Calculated properties

Compound	System	Functional	Remark	Binding energy E_b of the fluorine 1s level with respect to the vacuum level of the surface without adsorbates (calibrated to one measured line) [eV]
bare, unpassivated (001) surface of the monoclinic polymorph of HfO2	F atom (bonded to C; F-C 1.32 Å; one of 2 alike) of intact adsorbed hexafluoroacetylacetone (enol), coverage 0.95 per nm²	HSE06 ΔSCF on r2SCAN+rVV10 geometries	its lab check passed, but had no case like this; the surface is metastable, as it has a lower form; at best metastable, as a reacted form is lower; a bond of the surface opens	694.32
clean Ge(100)-p(2×2) with buckled dimers	F atom (bonded to Ge of the surface; F-surface Ge 1.76 Å) of reacted SF4 (split into F2S (on Ge) and 2 × F (on Ge)), coverage 0.78 per nm²	r2SCAN ΔSCF on r2SCAN+rVV10 geometries	its lab check passed, but had no case like this; other products may be lower	688.86
F-terminated α-cristobalite SiO2(101) (4.9 F/nm²)	surface F atom (bonded to Zr of the adsorbate; 0.7 Å above the adsorbate-free surface's top heavy atom) beside reacted ZrCp(NMe2)3 (split into C9H17FN2Zr (with F from the slab, with no bond to the surface) and C2H6N (on Si)), coverage 0.61 per nm²	HSE06 ΔSCF on r2SCAN+rVV10 geometries	its lab check passed, but had no case like this; other products may be lower	689.73
hydroxylated bixbyite In2O3(111), with 3.4 bridging OH per nm²	F atom (in F5W; bonded to W; F-W 1.89 Å) of the adsorbed product of the step O-H* + WF6 → O-WF5* + HF, coverage 0.56 per nm²	PBEsol ΔSCF on r2SCAN+rVV10 geometries	its lab check passed, but had no case like this; the product may have lower forms; less sure, as electrons probably drifted into a level that the hole pulls down	689.54